Simulation summary

Crystal; Space group; Case; Method; Remark; Result
MgAgAs-type YAuPb; -; -; r2SCAN + Boltzmann transport with electron-phonon scattering; "this method missed its lab check; it has a gap, or nearly one, in some functional, so may be no metal; may not be converged"; "phonon-limited resistivity at 295 K 169 μΩ cm; electron mean free path at 295 K, as ρλ over the phonon-limited resistivity 71.0 nm"
amorphous InGaZnO4 of low density (5.53 g/cm³); -; O atom (bonded to 1 Ga and 2 Zn at 1.84 to 1.97 Å), defect-free, quenched sample 8; r2SCAN with semicore states; "such values missed their lab check; a learned potential made the glass"; quadrupole coupling C_Q of ¹⁷O 5.44 MHz
layered hexagonal phase of GaN with a scandium cation fraction of 25%, constrained to stay flat; -; clamped to the wurtzite phase's (0001) plane at +3% biaxial strain, one quasi-random Ga36Sc12N48 cell; r2SCAN+rVV10; -; "volume per cation site 22.86 Å³; c/a ratio 1.385; mean in-plane stress (positive if tensile) -5.7 GPa"
diamond cubic Si; Fd-3m; N on Si's site next to Sn on Si's site, charge -1, Cs but nearly C3v symmetry; HSE06 at r2SCAN's lattice; -; mean distance from N to 3 Si neighbours (for the defect's N, 64-site cell, one k-point) 1.838 Å